DFT results

Bi2 La2 Lu1 P1 Sb1 Y1 [Pm]; PET-OMAD-S (machine-learned potential); atomic volume 30 Å^3/atom
Cu3 O2 Tl1 [P2], at 10 GPa; r2SCAN+rVV10+SOC; atomic volume 13 Å^3/atom
Mg1 O2 Zn1 [P-6m2], +2% biaxial strain in the (10-10) plane; r2SCAN meta-GGA; atomic volume 11 Å^3/atom
F6 Mn1 Sr1 [R-3m]; r2SCAN+rVV10; magnetic moment 0.4 μB per atom
Ag2 Br4 In1 Na1 [P2/m], on the lattice of K2NaInBr4; HSE06 hybrid DFT; calculated smallest valence-to-conduction band gap at the same k-point 3.323 eV
SrPt2GaAl [I-4m2]; MACE-MPA-0 (machine-learned potential); formation energy from the elements -0.9 eV/atom
Cl4 Fe1 Li1 [I-4]; LAK; magnetic moment 0.8 μB per atom
delafossite AgInO2; rSCAN; calculated electronic band gap 0.7 eV; vs experiment: band gap 1.9 eV (α, delafossite)
SnHgS2 [P-3m1]; r2SCAN meta-GGA; formation energy from the elements -0.4 eV/atom
Hf2 O6 Pb1 Sn1 [R3m]; DFT-LDA (remark: doubtful: it includes the strain energy of another functional's geometry); ΔE_mix vs. R3c PbHfO3 and R3c SnHfO3 4.159 meV atom⁻¹
Ga1 Ir3 Y2 [R-3m]; GGA-PBEsol; mean density of states in a window of roughly ±0.2 eV centred on EF 0.574 states/eV per atom; isotropic shear modulus μ (Hill approximation) 69.48 GPa; Hill-averaged Young's modulus 184.6 GPa; second-order elastic constant C11 308.6 GPa; second-order elastic constant C12 110.6 GPa; second-order elastic constant C13 123.0 GPa
La3FeSb [P4mm]; optB88-vdW; atomic volume 29 Å^3/atom